Simulation summary

Task: estimate the r²SCAN+rVV10 result for the (010) face of HfPtPb (Cmcm).
Answer: WF 4.21 eV

Task: estimate the DFT-PBEsol result for neodymium orthovanadate (I41/amd).
Answer: average surface energy γ_avg of the Wulff particle 0.66 J/m², area fraction of the dominant facet family in the Wulff shape 71 %, flatness of the equilibrium crystal shape 1, Wulff shape elongation 1.97, ECS sphericity 0.82 and nanoparticle formation energy (size 5 nm) -2.953 eV atom⁻¹

Q: What does DFT-r2SCAN give for CuCd7Rh15TiO32 (R3m)?
A: The total magnetic moment per atom is 0.00 μB per atom.

Task: estimate the DFT-r2SCAN result for the (100) face of ordered Cs0.5Na0.5Pd2As2 (Amm2) (another cut).
Answer: specific surface energy 0.39 J/m²